When sodium indium gallium selenide (Na2InGaSe4) in I-4, No. 82 is calculated with DFT-PBEsol, the mean atomic volume is 28.0 Å^3/atom.

When scandium aluminate (ScAlO3) in P21/m, No. 11 ((100)-plane biaxial strain: +3%, cell clamped out of plane) is calculated with DFT-PBEsol (remark: without LO-TO splitting), the highest optical phonon frequency at Γ is 744 cm-1.

We ran DFT (r2SCAN) on delafossite ScCuO2 in R-3m, No. 166 ((11-20)-plane biaxial strain: +1.5%, cell clamped out of plane) and found that its ΔE vs. the undeformed cell is 7.132 meV atom⁻¹ and its average in-plane stress (tensile positive) is 5.793 GPa.

When Hf2TaS2Se4 in P3m1, No. 156 is calculated with HSE06+D3(BJ) (remark: doubtful: it includes the strain energy of another functional's geometry), the formation enthalpy is -1.38 eV/atom.

When CuPN2 in I-42d, No. 122 is calculated with HISS, the theoretical E_gap is 4.00 eV.

When Au3Pd2 intermetallic in Immm, No. 71 is calculated with SevenNet-0 (machine-learned potential), the GH is 25.72 GPa, the Young's modulus (Voigt–Reuss–Hill average) is 72.84 GPa, the Poisson's ratio from the Hill-averaged bulk and shear moduli is 0.416, the longitudinal sound velocity vl (polycrystalline) is 3.380 km/s, the shear sound speed (polycrystalline) is 1.282 km/s and the θD from the mean sound velocity is 168.2 K.

We ran DFT (r2SCAN) on Hf3CN2 in Immm, No. 71 and found that its electronic density of states near the Fermi level (within about 0.2 eV) is 0.245 states/eV per atom, its unscreened plasma energy averaged over polarisation directions is 7.188 eV and its direction-averaged ρλ is 9.585 10⁻¹⁶ Ω m².

When zirconium(IV) nitride (Zr3N4) in C2/m, No. 12 is calculated with DFT (r2SCAN), the formation enthalpy is -1.80 eV/atom.

When cadmium mercury telluride (CdHgTe2) in Pmm2, No. 25 is calculated with MACE-MPA-0 (machine-learned potential) (remark: without LO-TO splitting), the highest optical phonon frequency at Γ is 142 cm-1.

When AgAu5TaNbS8 in P-4m2, No. 115 is calculated with DFT (r2SCAN) (remark: doubtful), the average high-frequency dielectric constant is 6.261 and the orientationally averaged refractive index in the long-wavelength limit is 2.502.

When LaZnAl in Ima2 is calculated with hybrid DFT (HSE06), the theoretical E_gap is 0.00 eV.

When Na4SSe in R-3m is calculated with PET-OMAD-S (machine-learned potential), the average lattice thermal conductivity at 300 K is 2.610 W m⁻¹ K⁻¹, the κph(300 K) perpendicular to the c axis is 2.708 W m⁻¹ K⁻¹, the lattice thermal conductivity in the c direction at 300 K is 2.412 W m⁻¹ K⁻¹ and the directionally averaged lattice thermal conductivity at 300 K without isotope scattering is 2.623 W m⁻¹ K⁻¹.

We ran PET-OMat-S (machine-learned potential) on SnSiGe2 in P3m1, No. 156 (pressure: 4.5 GPa) and found that its mean atomic volume is 24.1 Å^3/atom.

We ran DFT (r2SCAN) on SrCa2SSe2 in Immm, No. 71 and found that its directional harmonic mean hole mass ⟨1/mh*⟩⁻¹ is 0.506 m₀.

We ran hybrid DFT (HSE06) on Zn2SnGeP4 in I-4 and found that its theoretical E_gap is 1.88 eV.

We ran PET-OMAD-S (machine-learned potential) on B19 MoRh (ε = +2.4% along [010], all other strain components zero) (remark: without LO-TO splitting) and found that its highest optical phonon frequency at Γ is 208 cm-1.